barium platinum sulfide BaPt2S4 (P2_1/m)
functional: DFT-r2SCAN
effective mass of electrons: 0.99 m_e

K3 O10 S2 V1 (P2_1)
functional: DFT-r2SCAN
stiffness matrix element C11: 47.1 GPa
stiffness matrix element C12: 13.5 GPa
stiffness matrix element C13: 13.7 GPa
stiffness matrix element C22: 43.7 GPa
stiffness matrix element C23: 12.6 GPa
stiffness matrix element C33: 43.2 GPa

Al2 Mn1 S3 Se1 (P1)
functional: DFT-r2SCAN
stiffness matrix element C11: 61.6 GPa
stiffness matrix element C12: 29.1 GPa
stiffness matrix element C13: 37.3 GPa
stiffness matrix element C22: 62.1 GPa
stiffness matrix element C23: 37.1 GPa
stiffness matrix element C33: 64.5 GPa

barium indium germanide Ba7In4Ge9 (Fmm2)
functional: DFT-r2SCAN
PDOS(E_F) of barium 5d orbitals per eV per atom of Ba: 0.61
PDOS(E_F) of indium 5s orbitals per eV per atom of In: 0.070
PDOS(E_F) of indium 5p orbitals per eV per atom of In: 0.23
PDOS(E_F) of germanium 4s orbitals per eV per atom of Ge: 0.038
PDOS(E_F) of germanium 4p orbitals per eV per atom of Ge: 0.43

Ho3WB7 (Cmcm)
functional: DFT-r2SCAN
⟨V_Bader⟩(Ho): 14.3 Å3
⟨V_Bader⟩(W): 13.6 Å3
⟨V_Bader⟩(B): 10.4 Å3

La-Rh-Au compound La2Rh2Au (P4/mbm)
functional: DFT-r2SCAN
NN La–Rh separation: 2.82 Å
NN Rh–Au separation: 2.95 Å

strontium manganese tin chloride Sr2MnSnCl8 (P2/m)
functional: r2SCAN+U+rVV10
magnitude of the Mn spin magnetic moment with spin-orbit coupling: 4.52 μB

Mg-Pd-Al compound Mg8Pd2Al (C2/m)
functional: DFT-r2SCAN
mean net atomic charge of Mg from Bader analysis: 1.34 e
mean net atomic charge of Pd from Bader analysis: -3.85 e
mean net atomic charge of Al from Bader analysis: -3.06 e

WAl14 (P42/mnm)
functional: DFT-r2SCAN
R at λ = 450 nm: 76 %
R at λ = 550 nm: 75 %
R at λ = 633 nm: 75 %
R at λ = 650 nm: 75 %

C18H15FO (Pc)
functional: r2SCAN+rVV10
F 2p orbital occupancy per atom: 5.3
occupied F 2p band center relative to the valence band maximum: -4.80 eV

K2UO2Br4 (C2/m)
functional: r2SCAN+rVV10
m_e*[010]: 49 m_e

calcite-type FeBO3 (R-3c)
functional: r2SCAN+U
⟨V_Bader⟩(Fe): 7.5 Å3
⟨V_Bader⟩(B): 1.4 Å3
⟨V_Bader⟩(O): 12.0 Å3

bismuth vanadium oxide Bi4V2O11 (Cm)
functional: r2SCAN shifted to the HSE06 gap
direct optical absorption onset E_onset at 1 μm⁻¹: 3.79 eV
computed energy difference ΔE (absorption onset minus band gap): 0.10 eV
direct optical absorption onset E_onset at 10 μm⁻¹: 4.02 eV
coefficient of direct absorption for 589 nm light: 0.00 per μm
ideal solar conversion efficiency of a 0.5 micron thick PV cell without phonon-assisted absorption: 0.3 %

H1 K1 O3 Te1 (P-1)
functional: DFT-HSE06
computed min. direct gap: 4.85 eV
computed E_g (with SOC): 4.59 eV
computed spin-orbit-corrected direct band-gap energy: 4.84 eV

B4 C4 Hf7 (Immm)
functional: DFT-r2SCAN
C_abs/V of a small sphere in water (400–700 nm): 11 μm²/μm³
C_abs/V of a small sphere in water (700–1350 nm): 5.7 μm²/μm³

Fe3Ni3Pt2 (Pmmm)
functional: DFT-r2SCAN
density of states at the Fermi level with spin-orbit coupling: 0.54 per eV per atom
spin-orbit-corrected cohesive energy E_coh: 4.96 eV per atom